Computed values

r²SCAN+rVV10 predicts that Sn2Hf3S5Se5 (space group P3m1, No. 156) has a cell length a of 3.710 Å and a c lattice constant of 30.39 Å.

DFT (r2SCAN) predicts that Pt on the Ni site (Pt_Ni) in AlNiS2 (space group I-42d, No. 122) (10% Pt) has a cell length a of 5.268 Å, a c lattice constant of 10.34 Å, a ⟨dNN⟩ (dopant site, 4-fold coordination) of 2.384 Å and a change in average atomic volume of 1.194 %.